According to vdW-DF-C09, a freestanding sheet of GeBi2Te4 in R-3m (layer number N = 1) has an E_vac − E_VBM of 5.24 eV.
According to PBE, the (100) face of ordered Cd0.2Zn0.8S0.2Te0.8 in Imm2 (film 6.5 angstroms in thickness) has an E_vac − E_VBM of 5.41 eV.